DFT results

PBEsol on HSE06 geometries predicts that C on Si's site (charge 0; 5.8 Å into the 4H-SiC from the interface at the Si face (0001) of 4H-SiC; nearest its centre are C at 0.0 Å, C at 1.6 Å and C at 1.6 Å) in a stack of SiO2/4H-SiC structure (polar faces) after nitridation (remark: atoms' shifts narrowly missed their lab check; one small model of the interface) has an initial-state ΔBE(C 1s) due to the defect (avg. of 3 atoms, 1.6 Å from defect center) of 0.72 eV, a defect-induced C 1s core-level binding-energy shift without final-state effects, for an individual atom 1.7 Å from the defect centre of 0.74 eV, a defect-induced Si 2p core-level binding-energy shift without final-state effects, for an individual atom 2.8 Å from the defect centre of -0.06 eV, a mean defect-induced chemical shift of the silicon 2p binding energy (initial state, 6 atoms, lower-valued of 2 environments at 3.0 Å from the defect centre) of 0.01 eV, a defect-induced Si 2p XPS binding energy shift in the initial-state approximation, averaged over the 2 atoms forming the higher-valued of 2 sets located 3.0 Å from the center of the defect of 0.07 eV and an initial-state ΔBE(Si 2p) due to the defect (avg. of 3 atoms, 3.1 Å from defect center) of 0.05 eV.